Q: What does PBEsol ΔSCF on r2SCAN+rVV10 geometries give for a C atom (in a molecule with no bond to the surface; bonded to 2 O and C) of intact adsorbed EtCOOH on a-SiO2 with OH coverage of 4.1 nm⁻² (coverage 0.69 per nm²) (remark: its lab check passed, but had no case like this; one small patch, and a learned potential made the glass; the surface is metastable, as it has a lower form)?
A: The core-level C 1s binding energy (from the vacuum level of the adsorbate-free surface, calibrated to one measured line) is 294.39 eV.

Task: estimate the RPBE ΔSCF on r2SCAN+rVV10 geometries result for a C atom (bonded to 3 H and C; one of 4 alike) of intact adsorbed SiH3(NiPr2) on 0.25 ML O(hcp)/Ru(0001)-(2×2) (coverage 0.99 per nm²) (remark: its lab check passed, but had no case like this; at best metastable, as a reacted form is lower; the hole is probably overscreened in this small cell).
Answer: core-level C 1s binding energy (from the Fermi level, calibrated to one measured line) 284.45 eV